Simulation summary

According to r²SCAN, a substitutional Zn impurity at the Au site (next to 3 Au and 4 In) in Au3In4Bi3 (space group P3m1) (1 out of 9) has a unit-cell parameter a of 4.505 Å, a lattice parameter c of 15.29 Å, an average distance from the impurity site to the 7 nearest atoms of 2.771 Å and a volumetric strain based on volume per atom of -0.643 %.
At the r²SCAN level, a substitutional Cu impurity at the Co site in L12 TaCo3 (space group Pm-3m) (1 out of 24) shows a near-Fermi-level density of states (DOS, window half-width ≈ 0.4 eV) of 0.913 states/eV per atom.
According to PET-OMAD-S (machine-learned potential), a neutral Zn-on-Cu antisite (site 1 of 2) in Ca2Cu3Zn (space group Fmmm) (36-atom cell, from the pure elements) has a formation enthalpy of -0.31 eV.
At the r²SCAN+SOC level, HfNb4N5(100) surface (space group I4/m) (slab thickness = 14.1 Å) shows a near-Fermi-level density of states (DOS, window half-width ≈ 0.2 eV) of 0.300 states/eV per atom.